DFT results

Within r²SCAN+rVV10 with HSE06 band edges, a F_Sb center in Al2AsSb (space group P-4m2) (alloy with ordered site occupancies) (remark: such peaks were too low in GaN) is found to have a peak photon energy emitted if electron capture by the +2 charge state is radiative of 0.55 eV.